Computed values

HSE06 hybrid DFT predicts that triclinic CuTa2O6 [P-1] (remark: not the ground state) has a formation energy from the elements of -2.41 eV atom⁻¹.

DFT (PBEsol) gives TaTi3Cu6Ga2 [Cm] (remark: doubtful: it relaxed to a cell whose proportions differ from the given one's by over 8%) a formation energy from the elements of -0.07 eV atom⁻¹.

MACE-MPA-0 (machine-learned potential) gives rhombohedral Cd2HgZn2Se5 [R3m] a formation energy from the elements of -0.56 eV atom⁻¹.

PBEsol+D3(BJ) predicts that rhombohedral Sn2BiSbSe6 [R3] has a formation energy from the elements of -0.26 eV atom⁻¹.

SOGGA gives hexagonal UPtGa [P-62m] a formation energy from the elements of -0.52 eV atom⁻¹.

r²SCAN+SOC gives tetragonal TaPt2 [I4/mmm] a formation energy from the elements of -0.79 eV atom⁻¹.

DFT (PBEsol) gives orthorhombic CuInSnSe4 [Imma] a formation energy from the elements of -0.38 eV atom⁻¹.

SevenNet-0 (machine-learned potential) gives orthorhombic Ta2VMn2Co [Cmcm] a formation energy from the elements of -0.27 eV atom⁻¹.